orthorhombic CoVZr (1 1 1) (Amm2) | r²SCAN | E_surf: 2.32 J/m2
orthorhombic Li₃Sn₅Sr₂ (1 0 1) (Ibam) | r²SCAN | E_surf: 0.54 J/m2
Ca2Rh3Si5 (C2/c), (11-1) surface | r²SCAN | E_surf: 1.38 J/m2
PbMg3Zn12Te16 (I-4m2), (100) surface | r²SCAN | E_surf: 0.27 J/m2
monoclinic Br₄₈LuSb₁₅ (3 1 1̄) (Cm) | r²SCAN+rVV10 | E_surf: 0.17 J/m2
monoclinic N₆S₅ (1 1 0) (C2/c) | r²SCAN+rVV10 | E_surf: 0.16 J/m2
orthorhombic AuTa₅ (0 1 0) (Cmmm) | PBEsol | E_surf: 2.33 J/m2
hexagonal BaBi₂S₄ (112̄0) (P6̄) | r²SCAN+rVV10 (remark: may be polar) | E_surf: 0.68 J/m2